Simulation summary

crystal; symmetry; case; method; remark; result
InGaZnO4; P2/m; Mg on Zn's site next to W on In's site, Ga and Zn ordered in rows, charge +2, spin 1/2, on the In site with 6 O at a mean 2.19 Å, about C1 symmetry, nucleus: O with 1 W at 2.01 Å, 1 Zn at 2.06 Å and 2 In at 2.22 to 2.24 Å, 2.01 Å from the atom with the most spin, the higher in isotropic coupling's size of 2 such; HSE06 hybrid DFT; sensitive to the k-mesh; "isotropic hyperfine parameter a for ¹⁷O -3.98 MHz; ¹⁷O anisotropic HFCC A_aniso (A∥ = A_iso + 2A_aniso) -5.26 MHz; ¹⁷O quadrupole coupling constant -0.94 MHz; EFG asymmetry (V_xx − V_yy)/V_zz 0.87; net unpaired spin inside the atomic Voronoi polyhedron 0.042 electrons; atomic p spin population ρ_p (PAW sphere) 0.012 electrons"
Rh(CH2CHCH2)3* + O* → Rh(CH2CHCH2)2(CH2CHCH)* + OH* on Rh(111); -; -; harmonic transition-state theory on optB88-vdW//rev-vdW-DF2; "the same calculation in rev-vdW-DF2 missed its lab check on barriers; a lower path, on which other bonds change too, may exist; the barrier may be far too high, as the path may not begin at the reactant's lowest pose"; "log10 of the site-normalized forward rate constant in s⁻¹ at unit coverages, 200 °C 0.5; log10 of the site-normalized forward rate constant in s⁻¹ at unit coverages, 300 °C 2.8; log10 of the site-normalized forward rate constant in s⁻¹ at unit coverages, 400 °C 4.4"
2-atom Ru cluster on hydroxylated monoclinic HfO2(-111), with 2.3 terminal OH and 2.3 bridging OH per nm²; -; -; r2SCAN+rVV10; "this method missed its lab check; reactions weren't searched for, so a lower one may exist"; energy of the configuration with broken surface bonds relative to the lowest-energy intact one -0.11 eV
wurtzite AlN; P63mc; Sc on Al's site next to Si on Al's site, charge -1, atom: N with 1 Si at 1.78 Å, 2 Al at 1.84 to 1.85 Å and 1 Sc at 2.14 Å, 1.8 Å from the defect; HSE06 ΔSCF on r2SCAN geometries; such values missed their lab check; N 1s XPS chemical shift relative to the defect-free host -0.92 eV
hydroxyl-terminated α-Al2O3(0001) (15.3 μ-OH/nm²); -; those unreacted O-H bonds that were held in place (17 per cell) around the step O-H* + SiMe2(NMe2)2 → O-SiMe2(NMe2)* + HNMe2, 1.4 nm² cell; finite-field PBEsol; "not checked against measurements; the product may have lower forms; each bond is taken as a local mode"; integrated molar absorption coefficient summed over their IR stretching bands (after the step, field normal to the surface) 63 km/mol
a 5-atom Nb cluster on bare β-Si3N4(0001); -; lowest form found, unreacted with the surface; r2SCAN+rVV10; "this method missed its lab check; an atom lies within the surface; rests on an intact structure that is metastable against reacting with the surface; the surface is metastable, as it has a lower form; the flat form isn't level"; E_(N−1) + E_1 − E_N (adsorbed clusters and isolated adatom) -0.78 eV
cyclo[CHCHCHCHCHCHCHCH] adsorbed on Al/Cu-terminated η2-CuAl(001) (axes b < c < a); -; -; r2SCAN+rVV10//rev-vdW-DF2; the same calculation in rev-vdW-DF2 missed its lab check; "adsorption energy ΔE_ads (exothermic negative) -2.72 eV; ΔE_f [CH4(g)/H2(g) reference] 9.18 eV"
*AlH2F → *AlHF + *H on NiAl(100) (Al-terminated); -; -; r2SCAN+rVV10//rev-vdW-DF2; the same calculation in rev-vdW-DF2 missed its lab check; "energy barrier for the surface reaction from the adsorbed initial state 0.50 eV; energy of the activated complex relative to the reactant in the gas phase -2.43 eV"
rock salt lead(II) sulfide; -; Cu_Pb; DD-RSH-CAM; this method missed its lab check; "upper limit of the stable charge-state range 0.00 e; lowest charge state that is stable -1 e"
nitrogen-vacancy–hydrogen complex near the interface of SiO2-capped GaN(1-100); -; 0.5 Å into the GaN from interface 1; HSE06 hybrid DFT; "one site in one model; the defect moves or rebonds away from this site; includes a wider rearrangement of the stack; the passivant doesn't stay bonded at the defect; its depth differs with its charge; not checked against measurements"; H binding energy (positive if bound) relative to interstitial H 5.7 Å into GaN, Fermi level at the GaN VBM 0.02 eV
non-crystalline In-Ga oxide of metal composition In:Ga = 2:1; -; "O atom (bonded to 3 In; to 3 In and 1 Ga without the defect; 3.46 Å from the defect) at interstitial H (charge +1; as a hydroxyl; nearest metals In at 2.5 Å, In at 2.6 Å, In at 2.7 Å, In at 2.7 Å and Ga at 3.2 Å)"; HSE06 on r2SCAN geometries; "such values missed their lab check; a learned potential made the glass"; ¹⁷O quadrupolar coupling constant C_Q 3.75 MHz
cubic yttria; -; Si_Y–Si_Y pair, charge +1, spin 1/2, on the Y site with 6 O at a mean 2.28 Å and the Y site with 6 O at a mean 2.28 Å, about C1 symmetry, nucleus: O with 1 Si at 1.66 Å and 3 Y at 2.56 to 2.81 Å, 2.56 Å from the atom with the most spin; r2SCAN on HSE06 geometries; this charge is never the stable one; "¹⁷O quadrupole coupling constant -3.76 MHz; net unpaired spin inside the atomic Voronoi polyhedron 0.045 electrons"
α-cristobalite SiO2(101) with 4.9 single silanols per nm²; -; "C atom (in C16H42N4Zr; bonded to 2 H, N and C; one of 8 alike) of reacted Zr(NEt2)4 (turned into C16H42N4Zr (with H2 from the slab, on O)), coverage 0.61 per nm²"; PBEsol ΔSCF on r2SCAN+rVV10 geometries; "not checked against measurements; other products may be lower"; core-level C 1s binding-energy shift (relative to C bonded to 2 H, N and C in gaseous Zr(NEt2)4, a mean over 8 such atoms) 0.87 eV
Si(100)-(2×1), with one H on each dimer atom; -; "N atom (in C9H17HfN2; bonded to 2 C and Hf; one of 2 alike) of the adsorbed product of the step Si-H* + HfCp(NMe2)3 → Si-Hf(C5H5)(NMe2)2* + HNMe2, coverage 0.85 per nm²"; HSE06 ΔSCF on r2SCAN+rVV10 geometries; "not checked against measurements; the product may have lower forms"; N 1s CLS referenced to N bonded to 2 C and Hf in free CpHf(NMe2)3, average of 3 like atoms -0.10 eV
CH2CH(CH2)O* + O* → CH2CH(CH)O* + OH* on Pt(111); -; -; harmonic transition-state theory on optB88-vdW//rev-vdW-DF2; the same calculation in rev-vdW-DF2 missed its lab check on barriers; "log10 of the site-normalized forward rate constant in s⁻¹ at unit coverages, 200 °C -0.5; log10 of the site-normalized forward rate constant in s⁻¹ at unit coverages, 300 °C 1.9; log10 of the site-normalized forward rate constant in s⁻¹ at unit coverages, 400 °C 3.5; log10 k_b (s⁻¹ per site, unit coverages) at 300 °C 7.0"
tungsten carbide; P-6m2; WC-type structure, under a constant hydrostatic pressure of 4 GPa, in shear on (0001) along [1-100], other stresses relaxed, stress and strain counted from the hydrostatic state; r2SCAN meta-GGA; -; "enthalpy of deformation (15.7% strain in shear) 228.7 meV atom⁻¹; enthalpy of deformation (17.5% strain in shear) 270.6 meV atom⁻¹; enthalpy of deformation (21% strain in shear) 346.7 meV atom⁻¹"
non-crystalline In-Zn oxide of metal composition In:Zn = 1:2; -; "O atom (neighbours Zn at 1.89 Å (which has 4 O), Zn at 1.93 Å (3 O), Zn at 2.00 Å (4 O), Zn at 2.24 Å (4 O); 2.97 Å from the defect) at an O vacancy holding one H (charge +1; as H on metal; the missing O was bonded to 4 Zn; nearest metals Zn at 1.9 Å, Zn at 1.9 Å, Zn at 2.4 Å, Zn at 3.1 Å and Zn at 3.2 Å)"; r2SCAN meta-GGA; "such values missed their lab check; a learned potential made the glass; the sign means little, as η is near 1"; "¹⁷O quadrupolar coupling constant C_Q 3.66 MHz; electric-field-gradient (EFG) asymmetry η 0.97"
reaction Ir(Me-amd)(CO)2* → Ir(CO)2* + Me-amd* on Ir(111) precovered with 7.4 Si per nm²; -; 1.61 nm² cell, Me-amd: N,N'-dimethylacetamidinate; optB88-vdW//rev-vdW-DF2; "the same calculation in rev-vdW-DF2 missed its lab check on clean surfaces' barriers; the surface itself rearranges; the barrier may be far too high, as the path may not begin at the reactant's lowest pose; the path may rise further; only an estimate, as no saddle converged"; energy barrier for the surface reaction from the adsorbed initial state 1.41 eV
vacancy on the O sublattice at the 180° ferroelectric domain wall on (010) in polar orthorhombic (Pca2₁) Hf0.5Zr0.5O2; -; with the tetragonal pattern kept and the polar layers in register, cations ordered in planes that alternate along c, at -2% biaxial strain across the polar axis, charge 0, defect at (0.25, 0.75, 0.25) of the non-polar parent's cell, 3-fold O site, one defect per 53 Å² of wall, wall moving with oxygen staying in its cation tetrahedron; LDA on r2SCAN+rVV10 geometries; not checked against measurements; "maximum cumulative energy rise as the domain wall passes the defect, easier direction 0.267 eV; overall barrier to wall passage through the defect, higher-barrier direction 0.269 eV"
MoH2(EtCp)2 adsorbed on Mo(110) precovered with 1.7 (EtCp) per nm²; -; 1.75 nm² cell; optB88-vdW//rev-vdW-DF2; "the same calculation in rev-vdW-DF2 missed its lab check on clean surfaces; an adsorbate's ring lies on the surface, and has nearly left its metal"; adsorption energy ΔE_ads (exothermic negative) -3.89 eV
Ge(111) whose top Ge atoms each carry one Cl, after 0.8 O per nm² have adsorbed; -; 1.25 nm² cell; HSE06//r2SCAN+rVV10; "a rebuilt layer, which a real surface needn't reach; r2SCAN+rVV10 missed its lab check on level shifts"; change in the vacuum level from the unmodified surface, with potentials aligned deep in the slab 0.08 eV
a-HfO2 on a-In3GaZn2O8; -; "Hf atom (bonded to 6 O at 1.98 to 2.30 Å; 3.4 Å from the defect's centre; at the interface) at an O vacancy with added 2 H (charge +4; 0.7 Å into the amorphous HfO2 from the interface) in a stack"; HSE06 ΔSCF; "atoms' shifts narrowly missed their lab check; one small model of the interface; includes a wider rearrangement of the stack; the passivant doesn't stay bonded at the defect; the frozen core made Hf's shifts 21% too large in test molecules"; Hf 4f XPS peak shift toward higher binding energy from the average position inside the amorphous HfO2 before the defect is introduced 0.55 eV
4H-silicon carbide; P63mc; complex formed by vanadium replacing silicon and germanium replacing silicon, 4H polytype, charge +1, on the Si site with 4 C at 1.89 to 1.90 Å and the Si site with 4 C at 1.88 to 1.89 Å; r2SCAN meta-GGA; such values missed their lab check; "silicon 2p initial-state chemical shift in binding energy, referenced to the perfect lattice and averaged over the 2 atoms in the lower-valued of 2 distinct sets lying 4.1 Å from the centre of the defect 0.26 eV; Si 2p BE(defective) − BE(pristine), initial state only, 2-atom mean for the higher-valued of 2 kinds of site at 4.1 Å from the defect centre 0.48 eV; initial-state C 1s core-level shift ΔE_B with respect to the perfect crystal for the atom at 4.5 Å from the defect centre 0.47 eV; initial-state Si 2p core-level shift ΔE_B with respect to the perfect crystal for the atom at 4.6 Å from the defect centre 0.47 eV"
bare In0.5Ga0.5As(110); -; O atom (bonded to H and O) of intact adsorbed H2O2, coverage 0.69 per nm²; r2SCAN ΔSCF on r2SCAN+rVV10 geometries; "its lab check passed, but had no case like this; the alloy is an ordered stand-in; at best metastable, as a reacted form is lower; less sure, as electrons probably drifted into a level that the hole pulls down"; O 1s BE (vs. E_vac of the adsorbate-free surface, one-point calibration to experiment) 537.71 eV
Ti2CN; I41/amd; Cd migration by the interstitial mechanism, an ordered alloy; r2SCAN meta-GGA; -; "net Bader charge of the Cd atom in the transition state 0.55 e; magnetic moment of Cd at the transition state 0 μB; defect relaxation volume in the saddle-point configuration 28.5 Å³; minimum Cd-N distance at the transition state 1.96 Å; minimum Cd-C distance at the transition state 1.99 Å; minimum Cd-Ti distance at the transition state 2.22 Å"
unpassivated (110) face of rutile-structured SnO2; -; ordered monolayer of the carboxylic acid C13H23F3O2 (R-COOH → RCOO* + H*, R = 12,12,12-trifluorododecyl, H* on a surface anion), 2.33 molecules per nm², 1 per cell; rev-vdW-DF2; sensitive to the slab's thickness; "total number of gauche linkages in the tails 0 per cell; mean molecule–substrate bond count 2 per molecule; average length of the bonds between the molecule's oxygen and surface tin 2.18 Å"
non-crystalline In–Ga–Zn oxide with [In]:[Ga]:[Zn] = 3:1:1; -; O atom (neighbours Ga at 1.89 Å (which has 4 O), Zn at 2.03 Å (4 O), In at 2.23 Å (5 O), In at 2.39 Å (6 O)), defect-free, quenched sample 5, 1 eV broadening, energy scale calibrated to ZnO's measured peak; r2SCAN with half a core hole; "not checked against measurements; a learned potential made the glass"; "σ_peak (O K-edge absorption, 1st of 3 peaks) 0.94 Mb; O K-edge XANES peak height (absolute cross section, 2nd of 3 peaks) 0.93 Mb; O K-edge NEXAFS cross section at the 3rd of 3 maxima 0.72 Mb"
Ta(110) with one Ta atom 2.2 Å below the surface replaced by Nb; -; -; RPBE on rescaled rev-vdW-DF2 geometries; the same calculation in rev-vdW-DF2 missed its lab check on pure metals; "substitutional formation energy E_form (Nb supplied by solid niobium, Ta removed to solid tantalum) 0.00 eV; solute segregation energy (zero at the corresponding site 4.6 Å deep, negative where this site is more stable) 0.01 eV"
In-doped antipolar orthorhombic Pbca HfO2 with 6.25% In on the cation sites and 1.56% charge-compensating O vacancies on the O sites; -; clamped to the polar phase's (111) plane at 0% biaxial strain, in its own lowest orientation, one quasi-random Hf30In2O63 cell; DFT (PBEsol); not checked against measurements; relative energy (polar Pca2_1 film = 0) -11.5 meV per formula unit
β-Ga2O3; C2/m; Al on Ga's site next to interstitial Li, charge +1, on the Ga site with 6 O at 1.94 to 2.07 Å, atom: Li with 4 O at 1.76 to 2.26 Å and 4 Ga at 2.31 to 2.60 Å, part of the defect; r2SCAN meta-GGA; -; ground-state q_Bader(Li) 0.82 e
zinc blende gallium arsenide; -; interstitial molybdenum (Mo_i) diffusion, path: the lowest for long-range travel, charge +2; DFT (PBEsol); "a change of spin could lower the barrier; the same calculation in r2SCAN missed its lab check"; "migration volume ΔV_m = ∂E_m/∂P 15.7 Å³; dE_m/dε for in-plane biaxial strain, (001) plane (ε > 0 in tension, min. over orientations) -87 meV/%; highest slope of migration energy vs. tensile biaxial strain in the (001) plane among hop orientations -51 meV/%; (∂E_m/∂ε)_min over orientations, uniaxial stress along [110], tension positive -53 meV/%; largest (most positive) strain coefficient of the migration energy among orientations, under uniaxial tension along [110] -16 meV/%"
an adatom of Ni on free-standing monolayer WS2 (2H) under 2% biaxial compression; -; -; rev-vdW-DF2; not checked against measurements; binding energy of the free neutral atom to the sheet (positive if bound) 3.10 eV